{"compound": "hydroxylated monoclinic ZrO2(-111), with 4.5 bridging OH per nm²", "system": "Zr atom (in C7H12NZr; bonded to H, N and 5 C, and to 2 O of the surface) of the adsorbed product of the step O-Zr(C5H5)(NMe2)2* → O-ZrH(C5H5)(NMe2)* + MeN=CH2 (earlier: ZrCp(NMe2)3 binds at O-H and loses NMe2 as HNMe2), coverage 0.75 per nm²", "method": "PBEsol ΔSCF on r2SCAN+rVV10 geometries", "remark": "its lab check passed, but had no case like this; its calibration, in a metal, may not carry over; the product may have lower forms; less sure for a transition metal in a compound", "core-level Zr 3d5/2 binding energy (from the vacuum level of the adsorbate-free surface, calibrated to one measured line) [eV]": 185.17}
{"compound": "(110) surface of molybdenum with a 2×1 superstructure of oxygen in threefold hollows at half-monolayer coverage", "system": "Zr atom (in C9H24N3Zr; bonded to 3 N, H and C, and to 2 O of the surface) of reacted Zr(NEtMe)4 (split into C9H24N3Zr (on Mo and O) and C3H8N (on Mo)), coverage 0.55 per nm²", "method": "r2SCAN ΔSCF on r2SCAN+rVV10 geometries", "remark": "its lab check passed, but had no case like this; its calibration, in a metal, may not carry over; other products may be lower; less sure for a transition metal in a compound", "core-level Zr 3d5/2 binding energy (from the Fermi level, calibrated to one measured line) [eV]": 180.53}